* Re$_3$ON (P$\bar{3}$m1): Meep, on r²SCAN wire-grid extinction ratio at 365 nm 54.9 dB, wire-grid transmittance at 365 nm 59 %
* MgScTe₂ (Pmma): r2SCAN volume 26.2 Å³/atom
* K$_2$Rh$_2$Zn$_4$As$_5$ (I4/mmm): r2SCAN net moment 0.00 μB/atom
* LiYMgWN$_4$ (Pna2$_1$): DD-r²SCANH with spin-orbit coupling calculated band gap 4.67 eV
* In$_3$Se$_4$ (R$\bar{3}$m): r²SCAN+rVV10 density 6.22 g/cm³, energy above competing phases 11 meV/atom, cohesive energy 3.34 eV/atom, states at Fermi level 0.14 per eV per atom
* ZrOsSb (F$\bar{4}$3m), gap: HSE06, wavelength: 365, period: 100, width: 30, height: 150: an index that was given by hand (remark: a lower bound, with an index that was given by hand) wire-grid extinction ratio at 365 nm 67.6 dB
* CsGeBi (Pnma): HSE06 calculated band gap 1.96 eV
* BeAs$_2$O$_6$ (P4$_2$/mnm): r2SCAN shear modulus 144 GPa, Young's modulus 356 GPa
* V$_3$P$_2$S (P6$_3$/mmc): PBEsol volume 12.8 Å³/atom
* Ca$_3$LaO$_4$ (Pm$\bar{3}$m): r2SCAN contrast of the reflectance between polarisations at 633 nm 0 points, mean ε2 of the transitions between bands from 800 to 2500 nm 1.4, mean absorption of a small sphere in water from 700 to 1350 nm 51.0 μm² per μm³, mean absorption of a small sphere in water from 400 to 700 nm 6.5 μm² per μm³
* NaSc₃O₃N (Pm-3m): r²SCAN, for the best-conducting or the mean polarisation energy of the lowest plasmon for the best-conducting or the mean polarisation 2.20 eV
* ordered GaSb$_{0.75}$As$_{0.25}$ (I$\bar{4}$2m): Meep, on r²SCAN with the gap of HSE06 wire-grid extinction ratio at 365 nm 33.3 dB, wire-grid transmittance at 365 nm 61 %
* ordered Cd$_{0.5}$Zn$_{0.5}$I$_2$ (I$\bar{4}$): r²SCANh volume 41.9 Å³/atom
* Ca$_2$GeTeO$_7$ (Imma): HSE06 calculated least direct gap 4.20 eV, density 5.06 g/cm³, energy above competing phases 11 meV/atom
* Tl$_2$PtI$_6$ (P2$_1$/c): r²SCAN+rVV10 volume 36.0 Å³/atom
* Zn$_2$BeSi$_3$N$_6$ (Pna2$_1$): HSE06 volume 9.6 Å³/atom